Simulation summary

1. BaNi3V2O8(OH)2 (R-3m): r2SCAN+U avg. on-site spring constant k of Ba 54 N/m, avg. on-site spring constant k of Ni 228 N/m, avg. on-site spring constant k of V 766 N/m, avg. on-site spring constant k of O 268 N/m, avg. on-site spring constant k of H 234 N/m
2. TiMnSr$_3$O$_7$ (I4mm): r2SCAN+U avg. on-site spring constant k of Sr 122 N/m, avg. on-site spring constant k of Mn 349 N/m, avg. on-site spring constant k of Ti 343 N/m, avg. on-site spring constant k of O 168 N/m